Calculated properties

Compound  System  Method  Shortest N–Ru bond length between adsorbate and surface [Å]  Intramolecular N–H bond length of the adsorbed species [Å]
NH3 adsorbed on Ru(0001) precovered with 2.9 PF3 per nm²  1.02 nm² cell  rev-vdW-DF2  2.20  1.03